Computed values

Formula  Symmetry  Functional  Remark  Formation energy from the elements [eV per atom]
NbW  Cmme  WC  doubtful: it includes the strain energy of another functional's geometry  -0.05
pyrochlore Lu2Ti2O7  -  r2SCAN+rVV10  -  -3.67
ZnCdSn2O6  Cm  PW91  doubtful: it includes the strain energy of another functional's geometry  -1.42
CsRbZrF6  P3m1  PET-MAD-S 1.6 (machine-learned potential)  -  -3.71